First-principles data

## Na2MnH6 (space group #225)
vdW-DF-cx+SOC results
remark: doubtful
average electron effective mass: 1.85 m_e

## Mn3Cr5Fe3Si5 (space group #160)
PBEsol results
remark: doubtful
electronic DOS in a window of about ±0.4 eV centered on the Fermi energy: 0.893 states/eV per atom
degree of spin polarisation around E_F: 43.27 %
maximum atom-resolved spin moment: 2.063 μB

## MgZn2Se3 (space group #119), neutral Se vacancy (V_Se) (next to 4 Zn), 30-atom cell
HSE06 results
theoretical largest energy gap near the Fermi level: 2.602 eV
theoretical highest occupied to lowest unoccupied eigenvalue gap: 2.602 eV

## RbCu2Br3 (space group #63), S-for-Br substitution (S_Br) (4-fold site), 1 in 12
SOGGA results
remark: doubtful: it includes the strain energy of another functional's geometry
energy of substitution: 0.35 eV

## Ti2MoCu (space group Fm-3m)
PBEsol results
formation energy: -0.13 eV atom⁻¹

## MgSn3O4, neutral Mg vacancy in a sheet, 32-atom cell
HISS results
remark: doubtful
theoretical largest energy gap near the Fermi level: 1.777 eV

## Nb2Mo3N5 (space group #187), neutral Mo vacancy (V_Mo) (site 2 of 2), 40-atom cell
r2SCAN results
electronic DOS in a window of about ±0.4 eV centered on the Fermi energy: 0.394 states/eV per atom

## SrMg3SnN4 (space group #8), neutral N vacancy (V_N) (site 4 of 4), 27-atom cell, from the pure elements
SevenNet-0 (machine-learned potential) results
ΔE_f: 2.09 eV

## VMo3Ga2C2 (space group #156), (11-20) facet, 7.5 Å film
r2SCAN results
work function: 4.00 eV

## Ca2Pt7ZnP3 (space group #119), neutral P vacancy (V_P) (4-fold site), 26-atom cell
r2SCAN+SOC results
electronic DOS in a window of about ±0.4 eV centered on the Fermi energy: 0.319 states/eV per atom

## AlVO4 (space group #216)
HSE06 results
theoretical largest energy gap near the Fermi level: 4.947 eV
theoretical highest occupied to lowest unoccupied eigenvalue gap: 4.947 eV

## Na2PdCl6 (space group R-3), sheet, 1 layer
LDA results
valence band maximum below the vacuum level: 7.90 eV

## V2TiO5 (space group #63), (001) facet, 9.7 Å film
r2SCAN+D3(BJ)-ATM results
net magnetization: 0.50 Bohr magnetons per atom

## Zr2TiGa2 (space group #127)
BEEF-vdW results
electronic DOS in a window of about ±0.2 eV centered on the Fermi energy: 0.869 states/eV per atom
degree of spin polarisation around E_F: -5.51 %
maximum atom-resolved spin moment: 0.877 μB

## Zr2PtNi3Si4 (space group #115)
HSE06 results
electronic DOS in a window of about ±0.4 eV centered on the Fermi energy: 0.315 states/eV per atom

## Ti2Bi (space group #139), (100) facet, 10.2 Å film
HISS results
theoretical E_gap: 0.00 eV